With RPBE, we obtain for an isolated Co adatom on Cu(111) whose top layer contains Mo at a fraction of 1/4 (remark: not checked against measurements; functionals disagree on its spin; the added element's arrangement is assumed) a hopping diffusion barrier in the easiest direction of 0.477 eV and a barrier for exchange with a surface atom of 0.638 eV.